With r2SCAN meta-GGA, we obtain for the (110) surface of Ir4Ni5 in I4/mmm (11.0 Å film) an avg. NN distance rNN of 2.534 angstrom, a slab thickness between the outermost nuclei of 9.056 angstrom and a minimum nearest-neighbour distance of 2.510 angstrom. With DFT (PBEsol), we obtain for the (001) surface plane of cubic NdP in Fm-3m (thickness t = 5.8 Å) an avg. NN distance rNN of 2.815 angstrom, a slab thickness between the outermost nuclei of 2.828 angstrom and a minimum nearest-neighbour distance of 2.815 angstrom. Calculations on the (001) surface plane of tetragonal V4W3 in I4/mmm (thickness t = 10.6 Å) with r2SCAN meta-GGA yield an avg. NN distance rNN of 2.565 angstrom, a slab thickness between the outermost nuclei of 8.588 angstrom and a minimum nearest-neighbour distance of 2.515 angstrom. Calculations on the (100) surface plane of tetragonal Au3Ag5 in I-4m2 (thickness t = 8.1 Å) with r2SCAN meta-GGA yield an avg. NN distance rNN of 2.851 angstrom, a slab thickness between the outermost nuclei of 6.232 angstrom and a minimum nearest-neighbour distance of 2.837 angstrom. Calculations on the (110) surface plane of L21 HfNi2Ga (thickness t = 8.5 Å) with r2SCAN meta-GGA yield an avg. NN distance rNN of 2.524 angstrom, a slab thickness between the outermost nuclei of 6.636 angstrom and a minimum nearest-neighbour distance of 2.501 angstrom. With DFT (PBEsol), we obtain for a (010)-oriented film of SrMg5In6 (~7 Å thick ({110} of the parent tetragonal lattice), outermost In replaced by Sn) an avg. NN distance rNN of 3.124 angstrom, a thickness between the outermost atoms of 5.047 angstrom and a dNN between a substituted site and the rest of the film of 3.039 angstrom. With r2SCAN meta-GGA, we obtain for the (10-10) surface of Mg4Pd2Ag3 in P-3m1 (15.6 Å film) an avg. NN distance rNN of 2.725 angstrom, a slab thickness between the outermost nuclei of 14.34 angstrom and a minimum nearest-neighbour distance of 2.551 angstrom. With HSE06 hybrid DFT, we obtain for the (110) surface plane of orthorhombic Pb3ZnSTe3 in Amm2 (thickness t = 10.3 Å) an avg. NN distance rNN of 2.686 angstrom, a slab thickness between the outermost nuclei of 10.18 angstrom and a minimum nearest-neighbour distance of 2.558 angstrom. With r2SCAN meta-GGA, we obtain for the (100) surface plane of tetragonal CoAl3 in P4_2/mnm (thickness t = 15.5 Å) an avg. NN distance rNN of 2.349 angstrom, a slab thickness between the outermost nuclei of 14.04 angstrom and a minimum nearest-neighbour distance of 2.302 angstrom. Calculations on the (110) surface plane of tetragonal Nb5Mo4Al in P4/mmm (thickness t = 9.1 Å) with r2SCAN meta-GGA yield an avg. NN distance rNN of 2.685 angstrom, a slab thickness between the outermost nuclei of 7.749 angstrom and a minimum nearest-neighbour distance of 2.613 angstrom. Calculations on the (001) surface plane of tetragonal CrAl2 in I4_1/amd (thickness t = 5.8 Å) with r2SCAN meta-GGA yield an avg. NN distance rNN of 2.713 angstrom, a slab thickness between the outermost nuclei of 4.149 angstrom and a minimum nearest-neighbour distance of 2.707 angstrom. Calculations on the (110) surface plane of tetragonal MgSnN2 in I-42d (thickness t = 3.4 Å) with HSE06 hybrid DFT yield an avg. NN distance rNN of 1.937 angstrom, a slab thickness between the outermost nuclei of 1.822 angstrom and a minimum nearest-neighbour distance of 1.922 angstrom.